Simulation summary

Within PBEsol, La3YIn4S12 [#6] (remark: doubtful: the cell and its end members may not have kept one structure) is found to have a ΔE_mix vs. Pnma YInS3 and Pnma LaInS3 of 1.802 meV per atom.